ring species CH2CH2CHCHCH adsorbed on HfSi(210) with Si as the outermost layer (b axis shortest, a axis longest)
functional: optB88-vdW//rev-vdW-DF2
remark: the same calculation in rev-vdW-DF2 missed its lab check
E_f (vs. CH4(g), H2(g)): 4.59 eV

a shorted capacitor of wurtzite Al0.67Sc0.33N (0001) between Pt(111) electrodes, 8 cation planes thick, ordered alloy with zigzag chains of the rarer cation, fcc Pt strained to fit the film, abrupt single-domain model, with 1/3 H added for each outermost cation at its top interface, polarized toward the top interface, at the interface that the polarization points toward
functional: r2SCAN+rVV10
remark: not checked against measurements
interfacial separation (outermost film cations to first electrode plane): 2.48 Å
interface-plane rumpling on the electrode side: 0.10 Å
areal Bader charge density of the nearer half of the electrode: -4.87 e/nm²
mean H Bader charge (outermost H sites of the film): -0.08 e
mean N Bader charge (outermost N sites of the film): -2.19 e
Δz_max of the film's H beyond its outermost cations: 1.79 Å

gas-phase reaction GaMe2(iPr-amd) → GaMe2 + iPr-amd, iPr-amd: N,N'-diisopropylacetamidinato
functional: PBE0-D3(BJ)
minimum Ga-N distance to the leaving ligand in the reactant: 2.019 Å
max. Ga-N bond length, leaving ligand in reactant: 2.022 Å
total Mayer-Wiberg bond order to the leaving ligand: 1.07
sum of Bader atomic charges over the leaving ligand in the reactant: -0.58 e
D_e to unrelaxed fragments: 453 kJ mol⁻¹

gaseous Sn(SH)3, name: tris(sulfanyl)tin
functional: ωB97X-D3(BJ)
q_Hirshfeld(Sn): 0.34 e
Hirshfeld charge on each SH ligand: -0.11 e
Hirshfeld spin population on the Sn atom: 0.52
Hirshfeld spin population on each sulfanyl ligand: 0.16

α-cristobalite SiO2(101) slab with single (Q3) silanols at a coverage of 4.9 nm⁻², O atom (in Cl3MoO; bonded to Mo) of the adsorbed product of the step O-H* + MoOCl4 → O-MoOCl3* + HCl, adsorbed at a surface density of 0.61 × 10¹⁴ per cm²
functional: r2SCAN ΔSCF on r2SCAN+rVV10 geometries
remark: its lab check passed, but had no case like this; the product may have lower forms; less sure, as electrons probably drifted into a level that the hole pulls down
binding energy E_b of the oxygen 1s level with respect to the vacuum level of the surface without adsorbates (calibrated to one measured line): 538.44 eV
O 1s binding energy shift relative to the substrate peak: 0.47 eV
core-hole screening contribution to the O 1s BE shift relative to the substrate signal: -1.76 eV

amorphous Ga-Zn oxide (Ga:Zn = 5:1), H atom (neighbours Ga at 1.71 Å (which has 4 O), Ga at 1.84 Å (3 O); nearest O at 2.47 and 2.60 Å) at an O vacancy holding one H (charge 0; as H on metal; the missing O was bonded to 3 Ga; nearest metals Ga at 1.7 Å, Ga at 1.9 Å, Ga at 2.1 Å, Ga at 3.4 Å and Ga at 3.5 Å)
functional: r2SCAN meta-GGA
remark: not checked against measurements; a learned potential made the glass; it may ionize in a larger cell; this form is never the stable one in HSE06
A_iso(¹H): 157 MHz
¹H hyperfine coupling tensor principal component (smallest in magnitude): 145 MHz
middle eigenvalue of the ¹H hyperfine matrix (ordered by magnitude): 147 MHz
largest-magnitude principal value of the ¹H hyperfine tensor: 179 MHz

appearance of F⁺ from gaseous CF2BrI under electron impact (co-products: CFBrI + 2 e⁻)
functional: CCSD(T)//ωB97X-D3(BJ)
E_th (thermochemical, 0 K): 22.08 eV

slab model of the orthorhombic Pca21 Hf0.5Zr0.5O2 (101) surface (free-standing, 10 cation layers), polar axis: c, ordering: alternate Hf and Zr planes, adsorbates: none
functional: LDA on r2SCAN+rVV10 geometries
remark: not checked against measurements
bulk energy of the parent phase with respect to monoclinic P21/c bulk: 43.3 meV per cation
vacuum level step across the film (positive-polarization side minus negative-polarization side): -2.54 eV

the gas-phase dissociative ionization e⁻ + MeCH=NH → CH3CNH + H⁺ + 2 e⁻, parent molecule: ethanimine
functional: r2SCAN-D4//ωB97X-D3(BJ)
E_th (thermochemical, 0 K): 17.44 eV

TaN (P-6m2), WC-type structure, in uniaxial strain normal to (10-10), lateral lattice held
functional: r2SCAN meta-GGA
energy relative to the unstrained structure at 1.2% tensile strain: 3.2 meV/atom
energy relative to the unstrained structure at 3% tensile strain: 19.2 meV/atom
energy relative to the unstrained structure at 6% tensile strain: 73.2 meV/atom
energy relative to the unstrained structure at 9% tensile strain: 155.6 meV/atom
energy relative to the unstrained structure at 12% tensile strain: 260.1 meV/atom
energy relative to the unstrained structure at 15% tensile strain: 380.1 meV/atom

HF-mediated Si–O bond breaking with H3O⁺ participation in the oxidized-SiGe model compound Si(OH)3-OGe(OH)3 in water, explicit solvation by 3 extra waters, 1 molar etchant in preassociated form, associative channel
functional: PBE0-D3(BJ)/SMD//B3LYP-D4
remark: this method missed its lab check; in ωB97M-V/SMD it lies below a neighboring minimum, so is no barrier from that side
ΔG‡(TS2, H transfer) measured from the separated reactants at 25 °C: 25.4 kJ mol⁻¹

orthorhombic CN4Si2 (Aea2, No. 41), H_i center
functional: DD-RSH-CAM
remark: a lower state may be missing; this method missed its lab check
highest stable charge q: 1 e
lowest stable charge state: -1 e

bare (111)-oriented iridium surface, C atom (bonded to 2 H, O and C; one of 4 alike) of intact adsorbed Si(OEt)4, adsorbed at a surface density of 0.98 × 10¹⁴ per cm²
functional: r2SCAN ΔSCF on r2SCAN+rVV10 geometries
remark: not checked against measurements
core-level C 1s binding-energy shift (relative to C bonded to 2 H, O and C in gaseous Si(OEt)4, after adding the adsorbate-free surface's work function): -0.32 eV
initial-state part of the C 1s shift (relative to C bonded to 2 H, O and C in gaseous Si(OEt)4, after adding the adsorbate-free surface's work function): 1.83 eV
final-state (screening) part of the C 1s shift (relative to C bonded to 2 H, O and C in gaseous Si(OEt)4, after adding the adsorbate-free surface's work function): -2.15 eV

interstitial O2 in amorphous Ga-Zn-O (Ga:Zn = 2:1), void-adjacent site, q = 0 geometry: triplet O2, d(O–Zn) = 2.34 Å, no metal bond on the second O
functional: r2SCAN meta-GGA
remark: a learned potential made the glass; not checked against measurements, and a related check on crystals missed; one site in one model
(1-/2-) charge transition level below the CBM: 0.51 eV

Ti(cyclo[CCHCHCHCHCH])(C6H6) adsorbed on Si-terminated C54-TiSi2(111)
functional: RPBE//rev-vdW-DF2
remark: the same calculation in rev-vdW-DF2 missed its lab check
formation energy relative to Ti(s), CH4(g) and H2(g): 14.62 eV

gaseous Ir(CH2CHCHCH2)Cp
functional: PBE0-D3(BJ)
minimum Ir–C distance between the central atom and the ligands: 2.107 Å
longest center-to-ligand Ir-C distance: 2.249 Å
IAO charge on the central Ir: 0.78 e
central-atom Ir net charge from Bader charge analysis: 0.56 e